DFT results

At the r²SCAN level, the (111) SISF in Ni3Ga (Pm-3m) (R = 1/3[-1-12]) (remark: rough) shows an excess volume per unit fault area, ΔV/A of -0.04 Å.
According to r²SCAN, the (111) coherent twin boundary in GaAs (gallium(III) arsenide) (F-43m) (rotational twin, free-electron concentration 10×10²⁰ cm⁻³) has an excess volume per unit fault area, ΔV/A of -0.004 Å.
According to r²SCAN, the intrinsic-type stacking fault on the (111) plane of InP (indium(III) phosphide) (F-43m) has an excess volume per unit fault area, ΔV/A of 0.017 Å and a change in electron potential energy across the fault in the direction of the cation face of 0.030 eV.
According to r²SCAN, the (0001) extrinsic stacking fault in Si (silicon) (P63/mmc) has an excess volume per unit fault area, ΔV/A of -0.074 Å.
At the r²SCAN level, the IDB* inversion domain boundary on (11-20) in InAs (indium(III) arsenide) (P63mc) shows an excess volume per unit fault area, ΔV/A of 0.111 Å.